DFT results

* Cs2KNaOAt2 [Immm]: PET-MAD-S 1.6 (machine-learned potential) θ_D from the mean sound velocity 107.6 K
* CdHg2Se3 [Cmc2_1]: PBEsol θ_D from the mean sound velocity 152.7 K
* CsLiZnO2 [P3m1]: PBEsol θ_D from the mean sound velocity 367.6 K
* Sc2In2AlN5 [R3m]: PBEsol θ_D from the mean sound velocity 644.3 K
* ZrNbO4F [P222_1]: PBEsol θ_D from the mean sound velocity 524.7 K
* VCrTi2Ta2C6 [C2]: PET-OMat-S (machine-learned potential) θ_D from the mean sound velocity 685.5 K
* BaAgBr3 [C2/m]: PET-OMat-S (machine-learned potential) θ_D from the mean sound velocity 131.6 K
* Li2MgCdSb2 [P-4m2]: PBEsol θ_D from the mean sound velocity 270.9 K
* Ba6MgZnS8 [R32]: PBEsol θ_D from the mean sound velocity 257.3 K
* Ga2Al2N3P [Cmm2]: PET-OMat-S (machine-learned potential) θ_D from the mean sound velocity 618.1 K
* FeGa2 [Fddd]: SOGGA θ_D from the mean sound velocity 445.9 K
* NbCu [P6_3/mmc]: HSE06 θ_D from the mean sound velocity 304.1 K
* LiLuSi2O6 [R-3]: PBEsol θ_D from the mean sound velocity 636.3 K
* BaCa8P6 [R-3]: r2SCAN θ_D from the mean sound velocity 326.5 K
* KRb3Br4F4 [Amm2]: SevenNet-l3i5 (machine-learned potential) θ_D from the mean sound velocity 156.6 K
* Ca2HfZrP4 [P2/m]: PBEsol θ_D from the mean sound velocity 415.7 K
* CuBi3O6 [P2/m]: PBEsol θ_D from the mean sound velocity 271.9 K
* InAlBP3 [Cm]: PET-OMAD-S (machine-learned potential) θ_D from the mean sound velocity 454.5 K
* TiPt2Cu [I4/mmm]: PBEsol θ_D from the mean sound velocity 360.6 K
* In2Ga2P3Sb [Cmm2]: PET-OMAD-S (machine-learned potential) θ_D from the mean sound velocity 283.9 K
* V2RhC [R-3m]: PBEsol θ_D from the mean sound velocity 578.5 K
* TiNbRu [I4mm]: HSE06 θ_D from the mean sound velocity 488.3 K
* ZrZnCuIn [F-43m]: PBEsol θ_D from the mean sound velocity 283.7 K
* AgGaSe2O8 [C2/m]: PBEsol θ_D from the mean sound velocity 310.3 K
* Sr3In4 [Immm]: PBEsol (remark: doubtful: it relaxed to a cell whose proportions differ from the given one's by over 8%) θ_D from the mean sound velocity 204.0 K
* In5GaP6 [C222]: PET-MAD-S 1.6 (machine-learned potential) θ_D from the mean sound velocity 306.0 K
* HfTaN2 [P-3m1]: PBEsol θ_D from the mean sound velocity 560.8 K
* BaSrCa2Bi2O [I4mm]: BLYP θ_D from the mean sound velocity 207.9 K
* Cu2ZnI4 [P-42m]: AM05 θ_D from the mean sound velocity 159.3 K
* Hf2As [I4/mmm]: PBEsol θ_D from the mean sound velocity 278.8 K
* Ta2O5 [C2/m]: r2SCAN θ_D from the mean sound velocity 268.5 K
* Mn8BC3 [P422]: PET-OMat-S (machine-learned potential) θ_D from the mean sound velocity 527.2 K